a (111)-oriented Cu3Ni surface [Pm-3m, no. 221] was studied in r2SCAN (remark: on (111), with the saddle 0.58 eV below the gas), where its dissociative adsorption barrier of gas-phase H2S (r2SCAN) equals 0.00 eV.
The (001) surface of YNi3P3 [I4/mmm] was studied in r2SCAN (remark: on (001), nearest to P), where its dissociative adsorption barrier of gas-phase H2S (r2SCAN) equals 0.10 eV, its r2SCAN E_act for H2S_ads dissociation equals 0.22 eV and its transition-state energy ETS for dissociative adsorption of H2S (r²SCAN) equals 0.1 eV.
The (0001) surface of Pd4VMo7N6 [P-6m2] was studied in r2SCAN (remark: on the first side of (0001), with the saddle 0.30 eV below the gas), where its dissociative adsorption barrier of gas-phase H2S (r2SCAN) equals 0.00 eV.
Within r2SCAN, a (001)-oriented PbNi surface [P4/nmm, no. 129] (remark: on (001), next to Pb) is found to have a dissociative adsorption barrier of gas-phase H2S (r2SCAN) of 1.25 eV, a r2SCAN E_act for H2S_ads dissociation of 1.37 eV, a transition-state energy ETS for dissociative adsorption of H2S (r²SCAN) of 1.25 eV and a r2SCAN energy of H2S fragments coadsorbed on neighboring sites of 1.12 eV.
The (001) surface of Mg5Pt6Hg [P4/mmm] was studied in r2SCAN (remark: on (001), next to Hg), where its dissociative adsorption barrier of gas-phase H2S (r2SCAN) equals 0.19 eV, its r2SCAN E_act for H2S_ads dissociation equals 0.45 eV, its transition-state energy ETS for dissociative adsorption of H2S (r²SCAN) equals 0.19 eV and its r2SCAN energy of H2S fragments coadsorbed on neighboring sites equals -0.02 eV.
a (111)-oriented Ni3Sb surface [Pm-3m, no. 221] was studied in r2SCAN (remark: on (111), with the saddle 0.24 eV below the gas), where its dissociative adsorption barrier of gas-phase H2S (r2SCAN) equals 0.00 eV.
The (20-21) surface of breithauptite (NiSb) [P63/mmc] was studied in r2SCAN (remark: on (20−21), next to Ni), where its dissociative adsorption barrier of gas-phase H2S (r2SCAN) equals 0.13 eV, its r2SCAN E_act for H2S_ads dissociation equals 0.56 eV and its transition-state energy ETS for dissociative adsorption of H2S (r²SCAN) equals 0.13 eV.
Within r2SCAN, a (111)-oriented Pd9Mn7 surface [I4/mmm, no. 139] (remark: on (111), with the saddle 0.32 eV below the gas) is found to have a dissociative adsorption barrier of gas-phase H2S (r2SCAN) of 0.00 eV.